Calculated properties

When BiTa3O9 (P21/m) is calculated with r2SCANh, the theoretical least direct gap is 4.16 eV, the density is 8.93 g/cm³ and the energy above competing phases is 15 meV/atom.

We ran derived from HSE06, and from the study of a defect (r2SCAN, against HSE06's band edges) on tin incorporated on the antimony sublattice (Sn_Sb) in CsSbSe2 (#14) and found that its distance of the dopant's acceptor level from the nearer band edge is 1.02 eV.

We ran r2SCAN+rVV10 on Bi7Se11 (#164) and found that its density is 7.45 g/cm³, its energy above competing phases is 38 meV/atom, its cohesive energy is 3.03 eV/atom and its states at Fermi level is 0.23 per eV per atom.

When LaW2Si2C (P4/mmm) is calculated with DFT (r2SCAN), the bulk modulus is 187 GPa.